crystal, system, method, remark, result
"mono-H-terminated Ge(110), one H per top-layer Ge", "etch step (*Ge)(*GeH)GeF2 + F(g) → (*GeH)GeF3 + *Ge• (F• breaking the Ge-Ge back bond; once the site has reacted with 1 HF), simulation cell with a 1.36 nm² cross-section parallel to the surface", r2SCAN+rVV10, -, zero-point correction to the reaction energy (from the separated reactants to the product) 0.05 eV
Al vacancy near the interface of a SiO₂ layer on the polar faces of Al₀.₂₅Ga₀.₇₅N, "5.9 Å from interface 1 toward the Al₀.₂₅Ga₀.₇₅N bulk, metal-polar (0001) Al₀.₂₅Ga₀.₇₅N/SiO₂ boundary, bonds to 4 N", DFT-r2SCAN, one site in one model; a metastable level in HSE06; the defect moves or rebonds away from this site; not converged with the cell's size; an unsure charge correction; the same calculation in HSE06 missed its lab check, transition level above valence band of Al0.25Ga0.75N (+3/+2) 0.55 eV